{"formula": "bare Si0.5Ge0.5(100), with buckled dimers (p(2×2))", "case": "surface Ge atom (bonded to 3 Si, and to Zn of the adsorbate; 0.4 Å below the adsorbate-free surface's top heavy atom) beside reacted ZnEt2 (split into C2H5Zn (on Ge) and C2H5 (on Si)), coverage 0.82 per nm²", "xc": "PBEsol ΔSCF on r2SCAN+rVV10 geometries", "remark": "its lab check passed, but had no case like this; one random arrangement of the alloy; a 3p hole stands in for the 3d one; other products may be lower", "BE(Ge 3d5/2) relative to E_vac of the surface prior to adsorption (single-line experimental calibration) [eV]": 33.84, "Ge 3d5/2 chemical shift referenced to the substrate's own Ge 3d5/2 line [eV]": -0.08}